DFT results

r2SCAN gives cubic Ac₂BeSiO₆ [Fm3̄m] a ρ_calc of 8.92 g/cc, a formation energy with respect to competing phases of 248 meV atom⁻¹ and an E_coh per atom of 6.48 eV/atom.